PBEsol predicts that the (010) surface of AgInSn [Cm] (4.3 Å film) has an E$_{vac}$ − E$_{F}$ of 4.00 eV.